Computed values

Within r2SCAN+rVV10 and r2SCAN, MoO2Br2 (Cc) (remark: signs depend on the cell's orientation) is found to have a piezoelectric coefficient d$_{31}$ of 3.0 pC/N, a piezoelectric coefficient d$_{32}$ of 30.5 pC/N, a piezoelectric coefficient d$_{33}$ of -44.1 pC/N and a piezoelectric coefficient d$_{35}$ of 21.7 pC/N.
RbBe$_2$B$_2$O$_4$(BO$_3$) (Pmn2$_1$) was studied in r²SCAN (remark: signs depend on the cell's orientation), where its piezoelectric coefficient d$_{15}$ equals 2.1 pC/N, its piezoelectric coefficient d$_{24}$ equals 5.4 pC/N, its piezoelectric coefficient d$_{31}$ equals 1.3 pC/N, its piezoelectric coefficient d$_{32}$ equals -3.8 pC/N and its piezoelectric coefficient d$_{33}$ equals 0.9 pC/N.
MnHf(SO$_4$)$_3$ (R3c) was studied in r2SCAN+U and HSE06 (remark: signs depend on the cell's orientation), where its piezoelectric coefficient d$_{15}$ equals 0.3 pC/N, its piezoelectric coefficient d$_{22}$ equals 2.0 pC/N, its piezoelectric coefficient d$_{31}$ equals -0.6 pC/N and its piezoelectric coefficient d$_{33}$ equals 0.1 pC/N.
Within r2SCAN+U and HSE06, Y$_2$CrVO$_8$ (F222) (remark: signs depend on the cell's orientation) is found to have a piezoelectric coefficient d$_{14}$ of -6.5 pC/N, a piezoelectric coefficient d$_{25}$ of 0.2 pC/N and a piezoelectric coefficient d$_{36}$ of -1.3 pC/N.
Within r2SCAN+rVV10 and r2SCAN, AgAlSiTe4 (I-4) (remark: signs depend on the cell's orientation) is found to have a piezoelectric coefficient d$_{14}$ of 2.6 pC/N, a piezoelectric coefficient d$_{15}$ of 1.1 pC/N, a piezoelectric coefficient d$_{31}$ of 0.7 pC/N and a piezoelectric coefficient d$_{36}$ of 1.4 pC/N.
ScNb$_3$(PO$_4$)$_6$ (R3) was studied in r²SCAN (remark: signs depend on the cell's orientation), where its piezoelectric coefficient d$_{11}$ equals -0.3 pC/N, its piezoelectric coefficient d$_{14}$ equals 1.1 pC/N, its piezoelectric coefficient d$_{15}$ equals 0.2 pC/N, its piezoelectric coefficient d$_{22}$ equals 0.5 pC/N, its piezoelectric coefficient d$_{31}$ equals 0.9 pC/N and its piezoelectric coefficient d$_{33}$ equals -1.9 pC/N.
ZnMnGa$_4$S$_8$ (C2) was studied in r2SCAN and HSE06 (remark: signs depend on the cell's orientation), where its piezoelectric coefficient d$_{14}$ equals 0.2 pC/N, its piezoelectric coefficient d$_{16}$ equals 2.5 pC/N, its piezoelectric coefficient d$_{21}$ equals 2.2 pC/N, its piezoelectric coefficient d$_{22}$ equals 0.0 pC/N, its piezoelectric coefficient d$_{23}$ equals -2.2 pC/N and its piezoelectric coefficient d$_{25}$ equals -1.3 pC/N.
Within r²SCAN, half-Heusler TbNiSb (F$\bar{4}$3m) (remark: signs depend on the cell's orientation) is found to have a piezoelectric coefficient d$_{14}$ of 7.2 pC/N.
IrF$_4$ (iridium(IV) fluoride) (Fdd2) was studied in r2SCAN and HSE06 (remark: signs depend on the cell's orientation), where its piezoelectric coefficient d$_{15}$ equals -0.3 pC/N, its piezoelectric coefficient d$_{24}$ equals 4.1 pC/N, its piezoelectric coefficient d$_{31}$ equals -0.7 pC/N, its piezoelectric coefficient d$_{32}$ equals -0.2 pC/N and its piezoelectric coefficient d$_{33}$ equals 10.4 pC/N.
Within r²SCAN, IrPTe (P2$_1$3) (remark: signs depend on the cell's orientation) is found to have a piezoelectric coefficient d$_{14}$ of 1.8 pC/N.
Hf$_3$O$_3$N$_2$ (Cm) was studied in r²SCAN (remark: signs depend on the cell's orientation), where its piezoelectric coefficient d$_{31}$ equals -0.3 pC/N, its piezoelectric coefficient d$_{32}$ equals 0.0 pC/N, its piezoelectric coefficient d$_{33}$ equals 1.8 pC/N and its piezoelectric coefficient d$_{35}$ equals 2.8 pC/N.
Cu$_2$InAlSe$_2$S$_2$ (P1) was studied in r²SCAN (remark: signs depend on the cell's orientation), where its piezoelectric coefficient d$_{21}$ equals -0.9 pC/N, its piezoelectric coefficient d$_{22}$ equals -0.4 pC/N, its piezoelectric coefficient d$_{23}$ equals 0.7 pC/N, its piezoelectric coefficient d$_{24}$ equals 0.3 pC/N, its piezoelectric coefficient d$_{25}$ equals -3.6 pC/N and its piezoelectric coefficient d$_{26}$ equals 0.7 pC/N.
Within r²SCAN, KSmP$_2$S$_6$ (P2$_1$) (remark: signs depend on the cell's orientation) is found to have a piezoelectric coefficient d$_{34}$ of 5.8 pC/N and a piezoelectric coefficient d$_{36}$ of 0.0 pC/N.
AgMgAsO4 (I-4) was studied in r²SCAN (remark: signs depend on the cell's orientation), where its piezoelectric coefficient d$_{14}$ equals -10.4 pC/N, its piezoelectric coefficient d$_{15}$ equals -2.3 pC/N, its piezoelectric coefficient d$_{31}$ equals 0.4 pC/N and its piezoelectric coefficient d$_{36}$ equals -15.8 pC/N.
BaMg$_3$(CO$_3$)$_4$ (R32) was studied in r²SCAN (remark: signs depend on the cell's orientation), where its piezoelectric coefficient d$_{11}$ equals 4.8 pC/N and its piezoelectric coefficient d$_{14}$ equals -8.9 pC/N.
Within r2SCAN+rVV10 and r2SCAN, I-copper tungsten selenide (remark: signs depend on the cell's orientation) is found to have a piezoelectric coefficient d$_{14}$ of -4.7 pC/N and a piezoelectric coefficient d$_{36}$ of 2.0 pC/N.